Computed values

PBE0-D3(BJ)//ωB97X-D3(BJ) run on reactant complex of the gas-phase oxygen transfer Ni(CO)3 + N2O → NiO(CO)3 + N2, multiplicity = 1 (remark: not checked against measurements) finished: ΔH(298 K) relative to separated reactants = -19.4 kJ/mol
PW6B95-D3(BJ)//ωB97X-D3(BJ) run on reactant complex of the gas-phase ligand exchange Ru(C2H5)Cp(CO)2 + AlH3 → RuH(C2H5)(CO)2 + AlH2Cp, multiplicity = 1 (remark: not checked against measurements) finished: ΔH(298 K) relative to separated reactants = -51.9 kJ/mol
PW6B95-D3(BJ)//ωB97X-D3(BJ) run on reactant complex of the gas-phase reaction HfCpCl3 + Si(OH)(CH3)(OSiH3)2 → Hf(OSi(CH3)(OSiH3)2)CpCl2 + HCl, singlet; second reactant: a molecular model of a silanol beside a methyl; surface modeled: a low-k organosilicate (remark: not checked against measurements) finished: ΔH(298 K) relative to separated reactants = -67.4 kJ/mol
PBE0-D3(BJ)//ωB97X-D3(BJ) run on association complex formed by NiCl2 and Si2H6 in the gas phase before they exchange ligands to yield NiHCl and SiH3SiH2Cl, total spin 1 (remark: not checked against measurements) finished: ΔH(298 K) relative to separated reactants = -41.3 kJ/mol